{"compound": "Pb3Sb4O9", "space_group": "R3", "method": "DFT-r2SCAN", "crystal density [g cm⁻³]": 6.83, "formation energy with respect to competing phases [meV atom⁻¹]": 44, "atomization energy per atom [eV atom⁻¹]": 4.08}
{"compound": "La3Ti4Si2N11", "space_group": "P4bm", "method": "revTPSS", "crystal density [g cm⁻³]": 4.76}
{"compound": "Li2ZrS3", "space_group": "C2/m", "method": "DFT-r2SCAN", "crystal density [g cm⁻³]": 3.09, "formation energy with respect to competing phases [meV atom⁻¹]": -49, "atomization energy per atom [eV atom⁻¹]": 4.68}
{"compound": "TiTa3Te3I5", "space_group": "R3m", "method": "r²SCAN+rVV10", "crystal density [g cm⁻³]": 7.66, "atomization energy per atom [eV atom⁻¹]": 4.28}
{"compound": "ruthenium arsenide RuAs4", "space_group": "P-1", "method": "DFT-r2SCAN", "crystal density [g cm⁻³]": 6.99, "formation energy with respect to competing phases [meV atom⁻¹]": 30, "atomization energy per atom [eV atom⁻¹]": 3.80}
{"compound": "thallium copper sulfide TlCu3S2", "space_group": "P2_1/c", "method": "DFT-r2SCAN", "crystal density [g cm⁻³]": 7.04, "formation energy with respect to competing phases [meV atom⁻¹]": 9, "atomization energy per atom [eV atom⁻¹]": 3.57}
{"compound": "ScHf3N4", "space_group": "Pm-3m", "method": "DFT-r2SCAN", "crystal density [g cm⁻³]": 11.53, "formation energy with respect to competing phases [meV atom⁻¹]": 12, "density of states at the Fermi level [per eV per atom]": 0.25}
{"compound": "nickel cobalt selenide NiCo2Se4", "space_group": "Fd-3m", "method": "DFT-r2SCAN", "crystal density [g cm⁻³]": 6.91, "formation energy with respect to competing phases [meV atom⁻¹]": -2, "atomization energy per atom [eV atom⁻¹]": 3.81, "density of states at the Fermi level [per eV per atom]": 0.37}
{"compound": "zirconium niobium beryllium boride Zr2NbBeB5", "space_group": "Amm2", "method": "DFT-r2SCAN", "crystal density [g cm⁻³]": 6.09, "formation energy with respect to competing phases [meV atom⁻¹]": 33, "atomization energy per atom [eV atom⁻¹]": 6.75, "density of states at the Fermi level [per eV per atom]": 0.09}
{"compound": "ordered KIn0.5Ga0.5S2", "space_group": "C2/c", "method": "DFT-r2SCAN", "crystal density [g cm⁻³]": 3.04, "formation energy with respect to competing phases [meV atom⁻¹]": 2, "atomization energy per atom [eV atom⁻¹]": 3.55}
{"compound": "nickel titanium oxide Ni15Ti4O24", "space_group": "P-3m1", "method": "r²SCAN+U", "crystal density [g cm⁻³]": 5.57, "formation energy with respect to competing phases [meV atom⁻¹]": -4}
{"compound": "ZnGa4ON4", "space_group": "P3m1", "method": "DFT-r2SCAN", "crystal density [g cm⁻³]": 6.01, "formation energy with respect to competing phases [meV atom⁻¹]": 5, "atomization energy per atom [eV atom⁻¹]": 4.30}